Calculated properties

Within r2SCAN, Ba₂CuTeO₆ (P-1) is found to have an absolute local spin moment on Cu including SOC of 0.64 μB.

Within r2SCAN, SrPtRuO₆ (P312) is found to have an absolute local spin moment on Ru including SOC of 1.20 μB and a total spin moment (SOC included) of 2.04 μB per formula unit.

BaMoSbO₆ (P312) was studied in r2SCAN+U, where its absolute local spin moment on Mo including SOC equals 0.56 μB.

Li₂PaRuO₆ (R-3) was studied in r2SCAN, where its absolute local spin moment on Ru including SOC equals 1.57 μB.

RbPuO₄ (P2₁/c) was studied in r2SCAN+U, where its absolute local spin moment on Pu including SOC equals 0.93 μB.

Fr₂NaFeF₆ (Fm-3m) was studied in r2SCAN+U, where its absolute local spin moment on Fe including SOC equals 4.10 μB.

LiBiMnBr₆ (P-31c) was studied in r2SCAN+U+rVV10, where its absolute local spin moment on Mn including SOC equals 4.56 μB.

Within r2SCAN, Mn₂CoPt₅ (Pbam) is found to have an absolute local spin moment on Mn including SOC of 3.98 μB and an absolute local spin moment on Co including SOC of 2.16 μB.

Cs₃Sr₂PuO₆ (C2/m) was studied in r2SCAN+U, where its absolute local spin moment on Pu including SOC equals 2.65 μB and its total spin moment (SOC included) equals 2.84 μB per formula unit.

Fe₃Pt₁₂Cu (P4/mmm) was studied in r2SCAN, where its absolute local spin moment on Fe including SOC equals 3.56 μB and its total spin moment (SOC included) equals 13.88 μB per formula unit.

NaIn₂TiI₆ (P1) was studied in r2SCAN+U+rVV10, where its absolute local spin moment on Ti including SOC equals 0.97 μB and its total spin moment (SOC included) equals 1.01 μB per formula unit.

Within r2SCAN+rVV10, K2Gd2Sb2Se9 (C2/m) is found to have an absolute local spin moment on Gd including SOC of 6.98 μB.

Within r2SCAN+U, K₂HgUI₆ (R3) is found to have an absolute local spin moment on U including SOC of 1.99 μB and a total spin moment (SOC included) of 1.92 μB per formula unit.

Within r2SCAN, EuCuTeO₆ (P-31c) is found to have an absolute local spin moment on Eu including SOC of 5.97 μB and an absolute local spin moment on Cu including SOC of 1.01 μB.

PaAsSe (I4/mmm) was studied in r2SCAN, where its absolute local spin moment on Pa including SOC equals 0.57 μB.

Within r2SCAN+rVV10, KGdMnTe₃ (Cmcm) is found to have an absolute local spin moment on Gd including SOC of 7.01 μB and an absolute local spin moment on Mn including SOC of 4.25 μB.